| formula | space group | case | method | DOS near E<sub>F</sub> (about ±0.2 eV) [states/eV per atom] | average in-plane normal stress (+ tensile, − compressive) [GPa] |
|---|---|---|---|---|---|
| Ru-Ir-Ni compound Ru<sub>3</sub>Ir<sub>2</sub>Ni<sub>2</sub> | No. 166 | +2% biaxial strain in the (10-10) plane, other dimensions held | r2SCAN | 1.284 | 13.06 |